Simulation summary

At the DFT (PBEsol) level, the (0 1 0) surface of CoSiV (Pnma, orthorhombic) (film thickness 7.0 Å) shows a specific surface energy of 3.3 J m⁻². According to DFT-LDA, the (1 1 0) surface of Fe$_{2}$NiPt (Pmmm, orthorhombic) (film thickness 8.5 Å) (remark: doubtful: it includes the strain energy of another functional's geometry) has a specific surface energy of 2.4 J m⁻². According to DFT (PBEsol), AlBPSb (R3m, rhombohedral) has an average volume per atom of 19 Å³ per atom. According to WC, Al$_{6}$As$_{4}$PSb (Cm, monoclinic) (remark: doubtful) has an electron effective mass m* of 0.32 mₑ. According to DFT (PBEsol), Ga$_{Ge}$ (next to 3 Ag and 6 Y) in AgGeY (P31m, trigonal) (1 in every 9 substituted) has a substitution energy of 0.7 eV. According to DFT (PBEsol), neutral Ga$_{Al}$ (site 2 of 3) in ordered Ga$_{0.5}$Al$_{0.5}$N (Cm, monoclinic) (36-atom host supercell, chemical potentials taken from the elemental phases) has a defect formation enthalpy ΔH$_{f}$ of 1.8 eV. At the DFT (PBEsol) level, a freestanding sheet of S$_{4}$SnTa shows an electron work function of 5.5 eV. At the MACE-MPA-0 (machine-learned potential) level, Bi$_{3}$PdPt$_{3}$Sb$_{5}$ (P1, triclinic) shows an average volume per atom of 25 Å³ per atom. At the WC level, the (1 0 0) surface of γ-N$_{5}$P$_{3}$ (Imm2, orthorhombic) (film thickness 6.5 Å) shows an electron work function of 6.3 eV. According to PBE+D3(BJ), Sb substituting for Te (site 3 of 6) in ZrTiSeTe3 (Pm) (8.33% Sb) has a density of states within about 0.4 eV of the Fermi energy of 0.436 states/eV per atom. At the DFT (PBE) level, O$_{N}$ (next to 3 Si) in ordered Ge$_{1.5}$Si$_{1.5}$N$_{4}$ (R3, rhombohedral) (1 in every 16 substituted) shows a lattice parameter a of 9.516 Å, a lattice constant c of 5.815 Å, an average bond length at the dopant site (3 nearest neighbors) of 1.904 Å and a volume change per atom of 1.948 %. At the DFT (r2SCAN) level, Ca$_{2}$Pb$_{3}$Sb$_{3}$ (P-4m2, tetragonal) shows a density of states within about 0.4 eV of the Fermi energy of 0.522 states/eV per atom.